{"compound": "reaction Ru(tmm)(CO)3* → Ru(tmm)(CO)2* + CO* on Ru(10-15) precovered with 8.9 CO per nm²", "system": "1.69 nm² cell, tmm: trimethylenemethane", "method": "harmonic transition-state theory on RPBE//rev-vdW-DF2", "remark": "may be too fast, as any rise to the separated fragments isn't counted", "log10 of the reaction probability per collision from the gas (300 °C, if the layer doesn't block it)": -23.3}
{"compound": "the reaction Mo(C6H6)(CO)3* → Mo(cyclo[CCHCHCHCHCH])(CO)3* + H* on Mo(110) precovered with 9.1 NH per nm²", "system": "1.75 nm² cell", "method": "harmonic transition-state theory on r2SCAN+rVV10//rev-vdW-DF2", "remark": "the same calculation in rev-vdW-DF2 missed its lab check on clean surfaces' barriers; the barrier may be too high, as the path starts above the reactants' lowest state; counts from the reactant's rearranged layer; the top may be too high, as its layer is in a higher form than the reactant's; may be too fast, as any rise to the separated fragments isn't counted", "log10 of the reaction probability per collision from the gas (300 °C, if the layer doesn't block it)": 0.0}
{"compound": "reaction Rh(acac)(cod)* → Rh(cyclo[CH2CH2CHCHCH2CHCHCH])(acac)* + H* on Rh(211) precovered with 11.2 H per nm²", "system": "1.78 nm² cell, acac: acetylacetonate, cod: 1,5-cyclooctadiene", "method": "harmonic transition-state theory on r2SCAN+rVV10//rev-vdW-DF2", "remark": "the same calculation in rev-vdW-DF2 missed its lab check on clean surfaces' barriers; any barrier to entering the layer is left out; the slab's lower magnetic state isn't used; may be too fast, as any rise to the separated fragments isn't counted", "log10 of the reaction probability per collision from the gas (300 °C, if the layer doesn't block it)": 0.0}